RPBE gives the (31-2) surface plane of Nb3Mo7 (C2/m, monoclinic) a non-dissociative N2 adsorption energy with the RPBE functional of -1.48 eV.